Computed values

We ran r2SCAN+rVV10 on TlAgPSe3 (P21/c) and found that its mean Bader charge (Tl) is 0.59 e, its mean Bader charge (Ag) is 0.32 e, its mean Bader charge (P) is 0.41 e and its mean Bader charge (Se) is -0.44 e. When C₁₆H₁₄Cr₂O₄Se (C2/c, no. 15) is calculated with r2SCAN+rVV10, the nearest neighbours (H–C) is 1.08 Å, the nearest neighbours (C–O) is 1.16 Å, the nearest neighbours (C–C) is 1.42 Å, the nearest neighbours (Cr–C) is 1.82 Å and the nearest neighbours (Cr–Se) is 2.18 Å. We ran r2SCAN meta-GGA on Ca2 Rh2 Sn3 (C2/m, no. 12) and found that its mean Bader charge (Ca) is 1.37 e, its mean Bader charge (Rh) is -1.17 e and its mean Bader charge (Sn) is -0.14 e. When GdAu2 (I4/mmm) is calculated with r2SCAN meta-GGA, the states at Fermi level with spin-orbit coupling is 0.39 per eV per atom. When As2 Cs1 K3 O5 (Cm, no. 8) is calculated with r2SCAN+SOC, the valence spin splitting is 0.00 meV and the conduction spin splitting is 0.00 meV. When RbK2BN2 (I4/mmm) is calculated with r2SCAN+SOC, the valence spin splitting is 0.00 meV, the valence spin splitting coefficient α is 0.00 eV Å, the conduction spin splitting is 0.00 meV and the conduction spin splitting coefficient α is 0.00 eV Å. We ran r2SCAN+rVV10 on Hg3GeSe2F6 (P-3m1) and found that its electron mass (in the ab plane) is 0.54 m_e and its electron mass (along c) is 1.1 m_e. When Cr1 O6 Pb1 Pu1 (P3̄1c, no. 163) is calculated with r2SCAN meta-GGA, the effective density of valence states at 300 K is 3.2e+20 per cm³, the distance to the next valence band of its spin is 0.00 eV and the distance to the valence top of the other spin is 0.72 eV.